Calculated properties

| compound | theory | density of states within about 0.2 eV of the Fermi level [states/eV per atom] | mean Fermi velocity [10⁵ m/s] |
|---|---|---|---|
| simple cubic Bi | HSE06 | 0.476 | 19.39 |